First-principles data

Within r²SCAN+rVV10, wurtzite-type ZnO with calcium substituted on 16.7% of the cation sites (σ = 0, Zn40Ca8O48 SQS (one configuration), homogeneous P reversal, wurtzite → h-BN-like → inverted wurtzite) (remark: this method missed its lab check; real films switch at far lower fields) is found to have an intrinsic coercive field from the path's steepest slope (forward) of 13.1 MV/cm and an intrinsic coercive field from the path's steepest slope (backward) of 13.3 MV/cm.

Within RPBE, a single Ta adatom at a B step (with a triangular microfacet) of Al(111) (remark: the same calculation in r2SCAN+rVV10 missed its lab check on barriers; the adatom is metastable, as it's lower once it enters or rearranges the surface; it may sink or react before it hops; the adatom is partly embedded, or the surface buckles under it) is found to have a hopping barrier along the step's foot of 0.262 eV.

An ordered monolayer of the thiol C6H6S (R-SH → RS* + H*, R = phenyl, H* on a surface anion) on bare rutile SnO2(110) (3.11 molecules per nm², 2 per cell) was studied in rev-vdW-DF2 (remark: not checked against measurements; sensitive to the slab's thickness), where its reaction energy per molecule (from the uncoated surface and the gas, negative if favourable) equals -2.02 eV and its reaction energy per area (from the uncoated surface and the gas, negative if favourable) equals -6.3 eV/nm².

Interstitial In diffusion in theta-Al2O3 (path: the lowest for long-range travel along one line, charge +1) was studied in PBEsol (remark: not checked against measurements), where its migration barrier equals 0.88 eV.

Within LAK with a full core hole on r²SCAN geometries, an O atom (neighbours Ga at 1.84 Å (which has 4 O), Ga at 1.89 Å (4 O), Ga at 1.93 Å (4 O)) in amorphous Ga2O3 (defect-free, quenched sample 7, 1 eV broadening, energy scale calibrated to ZnO's measured peak) (remark: not checked against measurements; a learned potential made the glass) is found to have a peak cross-section of the O K-edge absorption (1st of 2 peaks) of 1.02 Mb and a peak cross-section of the O K-edge absorption (2nd of 2 peaks) of 1.05 Mb.

Within r2SCAN, C in bcc Ta at the Σ = 3 symmetric tilt boundary, GB plane (112), rotation axis [1-10] (one impurity atom per 0.80 nm²) (remark: not checked against measurements; the host has moments that may be an artifact) is found to have a free-surface segregation energy from an interstitial site in bulk Ta (negative if bound) (solute left where the cleavage finds it) of -0.03 eV.

the aqueous oxidation of the Si-Ge bond of Si(GeH3)(OH)2-GeH3 (a cluster model of SiGe) by HO2⁻ (1 further explicit water, etchant at 1 mol/L, multistep oxidation) was studied in LC-ωPBE-D3(BJ)/SMD//B3LYP-D4 (remark: this method missed its lab check; with so few waters the barrier may be far off; ωB97M-V's barriers for Ge and SiGe are far above those from measured etch rates), where its Gibbs energy barrier at 25 °C (largest rise from the reactants or any minimum reached first) equals 35.3 kJ/mol and its log10 of the Eyring rate per bond in s⁻¹ (25 °C, 1 mol/L of etchant) equals 6.6.

Within DD-PBE0 on HSE06 geometries, the complex formed by a C-on-Si antisite and a C-on-Si antisite in 3C-SiC (3C polytype, charge +1, spin 1/2, about Cs symmetry, nucleus: Si with 4 C at 1.88 to 1.92 Å, 4.3 Å from the atom with the most spin) (remark: the isotropic part lacks core polarization) is found to have an isotropic ²⁹Si hyperfine coupling a of -12.9 MHz and an axial ²⁹Si hyperfine coupling b (A∥ = a + 2b) of -2.06 MHz.

The ligand transfer Cl* + Zn(CH3)2 → CH3* + ZnCl(CH3), which hands CH3 to a top Ni atom (originally bonded to 5 Cl) on NiCl2(10-14) slab (surface unit cell of 1.44 nm²) was studied in r²SCAN+rVV10 (remark: its electronic state is in doubt; the product has a lower form), where its zero-point correction to the reaction energy (from the separated reactants to the separated products) equals 0.00 eV.

Within ωB97M-V//ωB97X-D3(BJ), the gas-phase protolysis SiBr2F2 + HF → SiBrF3 + HBr is found to have a Eckart tunneling factor at the highest transition state (100 °C) of 1.1, a Eckart tunneling factor at the highest transition state (200 °C) of 1, a Eckart tunneling factor at the highest transition state (300 °C) of 1 and a Eckart tunneling factor at the highest transition state (400 °C) of 1.

Within r2SCAN, an O atom (bonded to 2 Ga and 1 Zn; 2.53 Å from the defect) at interstitial H (charge +1; as a hydroxyl; nearest metals Ga at 2.3 Å, Ga at 2.4 Å, Ga at 2.6 Å, Zn at 2.6 Å and Zn at 3.0 Å) in a-Ga-Zn-O (cation ratio Ga:Zn = 2:1) (remark: such values missed their lab check; a learned potential made the glass) is found to have a quadrupole coupling C_Q of ¹⁷O of 4.25 MHz and a field-gradient asymmetry η of 0.75.

Within r2SCAN, Bi migration by the vacancy mechanism in Ti2CN (space group I41/amd) (an ordered alloy, on Ti's site, paired with a vacancy of Ti) is found to have a Bader charge of Bi (in the lowest state) of 1.59 e, a magnetic moment of Bi (in the lowest state) of 0 μB, a relaxation volume (in the lowest state) of 11.0 Å³, a shortest Bi-C distance (in the lowest state) of 2.18 Å and a shortest Bi-N distance (in the lowest state) of 2.28 Å.

diffusion of the pair of substitutional Cl and a vacancy on Co sites along the coincidence interface of Si-terminated CoSi2(111) with Si-terminated 3C-SiC(111) (commensurate 9:13 interface supercell, rotated 13.9°, SiC strained 1.5%/1.5%) was studied in r2SCAN (remark: this method missed its lab check; an idealized interface), where its segregation energy from the same defect in bulk CoSi2 (negative if bound) equals -2.60 eV.

A hydroxyl's O at interstitial H (charge +1) in amorphous In-Ga oxide (In:Ga = 1:2) was studied in LAK with a full core hole on r²SCAN geometries (remark: such values missed their lab check; a learned potential made the glass; some sites aren't minima in HSE06; some sites include a lasting rearrangement of the glass), where its onset of the O K-edge absorption (where the cross-section reaches 0.25 Mb, with 1 eV broadening, calibrated to ZnO's measured peak, mean over 32 sites) equals 533.78 eV, its onset of the O K-edge absorption (where the cross-section reaches 0.25 Mb, with 1 eV broadening, calibrated to ZnO's measured peak, lowest of 32 sites) equals 533.19 eV, its onset of the O K-edge absorption (where the cross-section reaches 0.25 Mb, with 1 eV broadening, calibrated to ZnO's measured peak, highest of 32 sites) equals 534.65 eV, its scatter (1σ) of the onset of the O K-edge absorption (over 32 sites) equals 0.41 eV, its onset of the O K-edge absorption (where the cross-section reaches 0.25 Mb, with 1 eV broadening, calibrated to ZnO's measured peak, mean over the 7 sites where it's bonded to 2 Ga) equals 534.20 eV and its onset of the O K-edge absorption (where the cross-section reaches 0.25 Mb, with 1 eV broadening, calibrated to ZnO's measured peak, mean over the 7 sites where it's bonded to 2 In and 1 Ga) equals 533.59 eV.

Within r²SCAN+rVV10, Hf0.5Zr0.5O2:Be (Pca2₁, 3.12% cation-site substitution, 1.56% of O sites vacant for charge balance) ((111) film, -2% biaxial strain, Zr16Hf15BeO63 SQS cell, homogeneous polarization switching with polar and spacer layers interchanged) is found to have a volume per cation site (at the transition state) of 33.33 Å³ and a calculated band gap (at the transition state) of 4.45 eV.

Within optB88-vdW on rev-vdW-DF2 geometries, an ordered monolayer of the sulfonic acid C18H38O3S (R-SO3H → RSO3* + ½ H2, R = octadecyl) on bare Ir(111) (5.24 molecules per nm², 1 per cell) (remark: this kind of calculation missed its lab check; such changes were mostly too negative; noisy by about 0.05 eV) is found to have a change in work function on coating of -3.42 eV.